{"formula": "protolytic elimination of HF from SiF2(OH)2 + H2O to form SiF(OH)3 in the gas phase", "xc": "PW6B95-D3(BJ)//ωB97X-D3(BJ)", "remark": "the same calculation in ωB97M-V missed its lab check on activation energies", "activation enthalpy ΔH‡ at 298 K for the singlet pathway from isolated reactants [kJ/mol]": 83.9}
{"formula": "Sn(CH3)4 + SiH2Cl2 → Sn(CH3)3Cl + SiH2ClCH3 (gas-phase ligand exchange)", "xc": "PBE0-D3(BJ)//ωB97X-D3(BJ)", "remark": "not checked against measurements; part of the path wasn't followed, so the barrier may be higher", "activation enthalpy ΔH‡ at 298 K for the singlet pathway from isolated reactants [kJ/mol]": 136.3}
{"formula": "the gas-phase protolysis MoH2(EtCp)2 + HI → MoH(EtCp)2I + H2", "xc": "ωB97M-V//ωB97X-D3(BJ)", "remark": "this method missed its lab check on activation energies", "activation enthalpy ΔH‡ at 298 K for the singlet pathway from isolated reactants [kJ/mol]": 70.5}
{"formula": "gas-phase formation of RhH(acac)F(CO) from Rh(acac)(CO) and HF via oxidative addition", "case": "acac: acetylacetonate", "xc": "ωB97M-V//ωB97X-D3(BJ)", "remark": "this method missed its lab check on activation energies", "activation enthalpy ΔH‡ at 298 K for the singlet pathway from isolated reactants [kJ/mol]": 16.9}
{"formula": "protolytic elimination of CH4 from Pt(CH3)(OH)(CO)2 + H2O to form Pt(OH)2(CO)2 in the gas phase", "xc": "PW6B95-D3(BJ)//ωB97X-D3(BJ)", "remark": "the same calculation in ωB97M-V missed its lab check on activation energies", "activation enthalpy ΔH‡ at 298 K for the singlet pathway from isolated reactants [kJ/mol]": 206.9}
{"formula": "Al(CH3)2Cl + GeH4 → AlH(CH3)Cl + GeH3CH3 (gas-phase ligand exchange)", "xc": "r²SCAN-D4//ωB97X-D3(BJ)", "remark": "not checked against measurements", "activation enthalpy ΔH‡ at 298 K for the singlet pathway from isolated reactants [kJ/mol]": 106.5}
{"formula": "protolytic cleavage of a ligand from PtF6 by (CH3)3CNH2 yielding Pt((CH3)3CNH)F5 and HF in the gas phase", "xc": "PW6B95-D3(BJ)//ωB97X-D3(BJ)", "remark": "the same calculation in ωB97M-V missed its lab check on activation energies; strong spin-orbit coupling is left out", "TS enthalpy relative to isolated reactants (triplet surface, T = 298 K) [kJ/mol]": -88.0}
{"formula": "protolytic elimination of CH4 from InH2(CH3) + H2 to form InH3 in the gas phase", "xc": "PW6B95-D3(BJ)//ωB97X-D3(BJ)", "remark": "the same calculation in ωB97M-V missed its lab check on activation energies", "activation enthalpy ΔH‡ at 298 K for the singlet pathway from isolated reactants [kJ/mol]": 141.0}
{"formula": "homogeneous gas reaction in which Pt(CH3)2(CO)2 oxidatively adds CH4 to afford PtH(CH3)3(CO)2", "xc": "PW6B95-D3(BJ)//ωB97X-D3(BJ)", "remark": "the same calculation in ωB97M-V missed its lab check on activation energies", "activation enthalpy ΔH‡ at 298 K for the singlet pathway from isolated reactants [kJ/mol]": 241.2}
{"formula": "AlH(CH3)2 + GeH4 → AlH2(CH3) + GeH3CH3 (gas-phase ligand exchange)", "xc": "ωB97M-V//ωB97X-D3(BJ)", "remark": "not checked against measurements", "activation enthalpy ΔH‡ at 298 K for the singlet pathway from isolated reactants [kJ/mol]": 113.4}
{"formula": "gas-phase abstraction Ru(cod)(CO)3 + NH2 → Ru(cyclo[CH2CH2CHCHCH2CHCHCH])(CO)3 + NH3", "case": "cod: 1,5-cyclooctadiene", "xc": "r²SCAN-D4//ωB97X-D3(BJ)", "remark": "the same calculation in ωB97M-V missed its lab check on activation energies", "ΔH‡ (298 K, doublet path, vs. separated reactants) [kJ/mol]": -14.9}
{"formula": "ReCl5 + CH3 → ReCl4 + CH3Cl (abstraction, gas phase)", "xc": "r²SCAN-D4//ωB97X-D3(BJ)", "remark": "the same calculation in ωB97M-V missed its lab check on activation energies; strong spin-orbit coupling is left out", "H(TS) − H(separated reactants) at 298 K on the quartet path [kJ/mol]": -7.4}
{"formula": "gas-phase protolysis Ti(N(CH3)2)3Cp + N2H4 → Ti(N(CH3)2)2(NH2NH)Cp + HN(CH3)2", "xc": "PBE0-D3(BJ)//ωB97X-D3(BJ)", "remark": "the same calculation in ωB97M-V missed its lab check on activation energies", "activation enthalpy ΔH‡ at 298 K for the singlet pathway from isolated reactants [kJ/mol]": 61.6}
{"formula": "the gas-phase addition RuO4 + GeH4 → RuO2(GeH3O)(OH)", "xc": "ωB97M-V//ωB97X-D3(BJ)", "remark": "not checked against measurements", "activation enthalpy ΔH‡ at 298 K for the singlet pathway from isolated reactants [kJ/mol]": 27.9}
{"formula": "the gas-phase protolysis Al(CH3O)(CH3)2 + CH3OH → Al(CH3O)2(CH3) + CH4", "xc": "r²SCAN-D4//ωB97X-D3(BJ)", "remark": "the same calculation in ωB97M-V missed its lab check on activation energies", "activation enthalpy ΔH‡ at 298 K for the singlet pathway from isolated reactants [kJ/mol]": -33.7}
{"formula": "gas-phase abstraction Rh(EtCp)(cod) + H → Rh(cyclo[C(CH2CH2)CHCHCHCH])(cod) + H2", "case": "cod: 1,5-cyclooctadiene", "xc": "ωB97M-V//ωB97X-D3(BJ)", "remark": "this method missed its lab check on activation energies", "ΔH‡ (298 K, doublet path, vs. separated reactants) [kJ/mol]": 36.2}
{"formula": "protolytic elimination of CH4 from Si(CH3)2(OCH3)2 + CH3OH to form Si(CH3)(OCH3)3 in the gas phase", "xc": "r²SCAN-D4//ωB97X-D3(BJ)", "remark": "the same calculation in ωB97M-V missed its lab check on activation energies", "activation enthalpy ΔH‡ at 298 K for the singlet pathway from isolated reactants [kJ/mol]": 148.2}
{"formula": "gas-phase reaction MoOF4 + Si(OCH3)(OSiH3)3 → Mo(OSi(OSiH3)3)(CH3O)F4", "case": "second reactant: a molecular model of a methoxy group; surface modeled: silica", "xc": "r²SCAN-D4//ωB97X-D3(BJ) (ωB97X-V for some structures)", "remark": "not checked against measurements", "activation enthalpy ΔH‡ at 298 K for the singlet pathway from isolated reactants [kJ/mol]": 32.2}
{"formula": "the gas-phase protolysis In(CH3O)(CH3)2 + CH3OH → In(CH3O)2(CH3) + CH4", "xc": "CCSD(T)//ωB97X-D3(BJ)", "remark": "the same calculation in ωB97M-V missed its lab check on activation energies; its basis overbinds saddles with such heavy atoms, so the barrier is probably too low", "activation enthalpy ΔH‡ at 298 K for the singlet pathway from isolated reactants [kJ/mol]": 48.4}
{"formula": "protolytic elimination of H2 from GeH2F2 + HF to form GeHF3 in the gas phase", "xc": "PW6B95-D3(BJ)//ωB97X-D3(BJ)", "remark": "the same calculation in ωB97M-V missed its lab check on activation energies", "activation enthalpy ΔH‡ at 298 K for the singlet pathway from isolated reactants [kJ/mol]": 133.5}
{"formula": "gas-phase protolysis Pt(CH3)3Cp + CH3OH → Pt(CH3O)(CH3)3 + CpH", "xc": "r²SCAN-D4//ωB97X-D3(BJ)", "remark": "the same calculation in ωB97M-V missed its lab check on activation energies; the saddle lies below the separated products", "activation enthalpy ΔH‡ at 298 K for the singlet pathway from isolated reactants [kJ/mol]": 57.3}
{"formula": "gas-phase oxidative addition Ru(Me-amd)2(CO) + CH3CH2I → Ru(Me-amd)2(C2H5)I(CO)", "case": "Me-amd: N,N'-dimethylacetamidinate", "xc": "r²SCAN-D4//ωB97X-D3(BJ)", "remark": "the same calculation in ωB97M-V missed its lab check on activation energies; backside and radical paths weren't searched", "activation enthalpy ΔH‡ at 298 K for the singlet pathway from isolated reactants [kJ/mol]": 34.7}
{"formula": "protolytic cleavage of a ligand from In(CH3)3 by (CH3)3CNH2 yielding In((CH3)3CNH)(CH3)2 and CH4 in the gas phase", "xc": "ωB97M-V//ωB97X-D3(BJ)", "remark": "this method missed its lab check on activation energies", "activation enthalpy ΔH‡ at 298 K for the singlet pathway from isolated reactants [kJ/mol]": 64.3}
{"formula": "protolytic elimination of HBr from TiBr4 + CH3SH to form Ti(CH3S)Br3 in the gas phase", "xc": "ωB97M-V//ωB97X-D3(BJ)", "remark": "this method missed its lab check on activation energies", "activation enthalpy ΔH‡ at 298 K for the singlet pathway from isolated reactants [kJ/mol]": 78.7}
{"formula": "gas-phase protolysis Rh(EtCp)(chd) + PH3 → Rh(PH2)(chd) + EtCpH", "case": "EtCpH: 1-ethylcyclopentadiene, chd: 1,3-cyclohexadiene", "xc": "PW6B95-D3(BJ)//ωB97X-D3(BJ)", "remark": "the same calculation in ωB97M-V missed its lab check on activation energies; the saddle lies below the separated products", "activation enthalpy ΔH‡ at 298 K for the singlet pathway from isolated reactants [kJ/mol]": 116.1}
{"formula": "Sn(C2H5)Cl3 + Zn(C2H5)2 → Sn(C2H5)2Cl2 + Zn(C2H5)Cl (gas-phase ligand exchange)", "xc": "r²SCAN-D4//ωB97X-D3(BJ)", "remark": "not checked against measurements", "activation enthalpy ΔH‡ at 298 K for the singlet pathway from isolated reactants [kJ/mol]": 11.0}
{"formula": "gas-phase protolysis Ni(CH2CHCH2)Cp + PH3 → Ni(PH2)Cp + CH3CHCH2", "xc": "ωB97M-V//ωB97X-D3(BJ)", "remark": "this method missed its lab check on activation energies", "TS enthalpy relative to isolated reactants (triplet surface, T = 298 K) [kJ/mol]": 120.9}
{"formula": "protolytic elimination of HF from W(NH2)3F3 + NH3 to form W(NH2)4F2 in the gas phase", "xc": "r²SCAN-D4//ωB97X-D3(BJ)", "remark": "the same calculation in ωB97M-V missed its lab check on activation energies; the saddle lies below the separated products", "activation enthalpy ΔH‡ at 298 K for the singlet pathway from isolated reactants [kJ/mol]": 75.1}
{"formula": "the gas-phase ligand exchange MoF6 + In(CH3)3 → Mo(CH3)F5 + In(CH3)2F", "xc": "ωB97M-V//ωB97X-D3(BJ) (ωB97X-V for some structures)", "remark": "not checked against measurements", "activation enthalpy ΔH‡ at 298 K for the singlet pathway from isolated reactants [kJ/mol]": 31.1}
{"formula": "abstraction reaction In(CH3)3 + F → In(CH2)(CH3)2 + HF in the gas phase", "xc": "PW6B95-D3(BJ)//ωB97X-D3(BJ)", "remark": "the same calculation in ωB97M-V missed its lab check on activation energies; the saddle lies below the separated products", "ΔH‡ (298 K, doublet path, vs. separated reactants) [kJ/mol]": -161.9}
{"formula": "protolytic elimination of CH4 from Sn(CH3)(NH2)3 + NH3 to form Sn(NH2)4 in the gas phase", "xc": "CCSD(T)//ωB97X-D3(BJ)", "remark": "the same calculation in ωB97M-V missed its lab check on activation energies; its basis overbinds saddles with such heavy atoms, so the barrier is probably too low", "activation enthalpy ΔH‡ at 298 K for the singlet pathway from isolated reactants [kJ/mol]": 151.1}
{"formula": "protolytic elimination of HBr from MoBr4 + H2O2 to form Mo(OOH)Br3 in the gas phase", "xc": "r²SCAN-D4//ωB97X-D3(BJ)", "remark": "the same calculation in ωB97M-V missed its lab check on activation energies", "TS enthalpy relative to isolated reactants (triplet surface, T = 298 K) [kJ/mol]": -3.6}